A free-standing (110) nanofilm (thickness 0.64 nm) of cubic HfN [Fm-3m] (4-layer slab) was studied in r2SCAN meta-GGA (remark: magnetic here, unlike the bulk, perhaps spuriously; functionals differ widely on its moments), where its largest atomic magnetic moment equals 0.41 μB, its lowest atomic magnetic moment (negative if opposed to the largest) equals 0.00 μB and its net sum of the atomic magnetic moments (per 8-atom cell) equals 0.90 μB.